First-principles data

| Crystal | Symmetry | Case | Functional | Result |
|---|---|---|---|---|
| GaP | F-43m, No. 216 | recoiling Ga atom, individual trajectory, 144-atom cell, T = 0 K, struck atom bound to 4 P atoms and given 9.95 eV of kinetic energy, directed about 3° from [-1-1-1] and 68° from the direction of a bonding partner, P atom 4.0 Å forward along the recoil axis at a lateral offset of 2.1 Å | r²SCAN molecular dynamics | number of surviving Ga vacancies 1; number of surviving P vacancies 0.00; final count of defect atoms (interstitials + shifted atoms + antisites) 1; like-atom replacement count 0.00; final distance of the primary recoil atom from its original lattice site 4.6 Å |
| ZnGaInO4 | - | recoiling O atom, layered, Ga/Zn-ordered structure, axes b < a < c, bonded to 2 Ga and 2 Zn, 182-atom cell at 0 K, kicked about 3° off [010], 33° from pointing at a bonded neighbour, on a line that passes 0.2 Å from the O atom 3.3 Å ahead, one trajectory after a recoil of 17.2 eV | r²SCAN molecular dynamics | number of surviving Ga vacancies 0.00; number of surviving In vacancies 0.00; number of surviving O vacancies 1; number of surviving Zn vacancies 0.00; final count of defect atoms (interstitials + shifted atoms + antisites) 2; like-atom replacement count 0.00 |